Computed values

We ran PBEsol ΔSCF on HSE06 geometries on an Al atom (bonded to 5 O at 1.77 to 2.04 Å; 2.6 Å from the defect's centre; 2.0 Å into the amorphous Al2O3 from the interface) at an O vacancy with added 2 H (charge 0; 0.2 Å into the Si from the interface) in a stack of Al2O3 on Si(001) (remark: atoms' shifts narrowly missed their lab check; one small model of the interface; includes a wider rearrangement of the stack; the frozen core made Al's shifts 12% off in test molecules) and found that its change in the same atom's Al 2p binding energy on introducing the defect is 0.08 eV, its Al 2p core-level shift in the initial-state approximation, with respect to the same atom in the absence of the defect is 0.10 eV and its final-state contribution to the Al 2p core-level shift relative to the same atom without the defect is -0.02 eV.
We ran rev-vdW-DF2 on a single Na adatom on clean tetragonal W2N(001) (β-Mo2N structure) (remark: the same calculation in r2SCAN+rVV10 missed its lab check on metal adatoms; the surface is metastable, as it has a lower form) and found that its adatom adsorption energy E_ads (gas-phase atom as zero, negative if bound) is -1.727 eV.
When an O interstitial near the Al2O3/Al0.25Ga0.75N(0001) interface (5.9 Å into the Al0.25Ga0.75N from interface 1, the Ga face, (0001), of Al0.25Ga0.75N against Al2O3, bonded to 1 Al + 3 Ga at charge +2, bonded to 1 Al + 2 Ga at charge -2) is calculated with DFT-r2SCAN (remark: one site in one model; its depth differs with its charge; the same calculation in HSE06 missed its lab check), the thermodynamic charge-state transition energy (0/-2) from the valence band top of Al0.25Ga0.75N is 2.35 eV.
When HNMe2 adsorbed on bare tetragonal SrTiO3(001), TiO2-ended (0.83 intact molecules per nm²) is calculated with RPBE-D3//r²SCAN+rVV10 (remark: the real surface's reconstruction is left out), the E_slab+ads − E_slab − E_ads,free is -1.39 eV.
When the reaction O-AlMe2* + H2O → O-AlMe(OH)* + CH4 (co-reactant's ligand exchange; following O-H* + AlMe3 → O-AlMe2* + CH4; the grafted Al is bonded to one O and one OH of the surface) on a-HfO2 with 6.7 OH/nm² (cell cross-section 1.19 nm² parallel to the surface) is calculated with rev-vdW-DF2//r²SCAN+rVV10 (remark: not checked against measurements; one patch of a glass that a learned potential made; other bonds change too), the energy change on going from the separated reactants to the separated products is -0.91 eV, the energy of the adsorbed products relative to the separated reactants, before desorption is -1.08 eV and the desorption energy of the gas-phase product is 0.16 eV.
When hydrogen in an interstitial position complexed with a hafnium-for-aluminum substitution in aluminum nitride (+1 charge state, S = 1/2, symmetry close to Cs) is calculated with r²SCAN on HSE06 geometries (remark: this charge is never the stable one), the total spin population on the Al atoms is 0.06 electrons, the total spin population on the H atoms is 0.48 electrons, the total spin population on the Hf atoms is 0.02 electrons and the total spin population on the N atoms is 0.44 electrons.
When H2O2 + Zn(OH)(SeH)(H2O)2 → H2O + Zn(OH)(OSeH)(H2O)2 (in water) (undissociated species, c = 1 mol/L, pure H2O as implicit solvent only) is calculated with r²SCAN-D4/SMD//B3LYP-D4 (remark: checked against only a few measurements), the reaction free energy at 25 °C is -150.2 kJ/mol.
We ran CCSD(T)//ωB97X-D3(BJ) on the gas-phase dissociative ionization e⁻ + BCl3(NMe3) → BCl2(NMe3) + Cl⁺ + 2 e⁻ (remark: not checked against measurements) and found that its thermodynamic threshold (T = 0 K) is 17.85 eV.